Simulation summary

formula & symmetry & case & method & remark & atomic spin population (Voronoi partitioning) [electrons] & s-orbital spin population in the atom's PAW sphere [electrons] & site-projected net spin of p character (PAW sphere) [electrons] & d contribution to the site's PAW-sphere spin magnetisation [electrons] \\
\hline
diamond cubic Si & Fd-3m & Ge on Si's site next to N on Si's site, charge 0, spin 1/2, about C3v symmetry, nucleus: Ge with 3 Si at 2.37 Å, part of the defect and with the most spin & hybrid DFT (HSE06) & sensitive to the k-mesh & 0.508 & 0.034 & 0.243 & -0.002 \\